DFT results

Task: estimate the ωB97M-V without VV10//ωB97X-D3(BJ) result for gaseous SnCl3(acac) (name: (acetylacetonato)trichlorotin).
Answer: electric dipole moment 7.06 D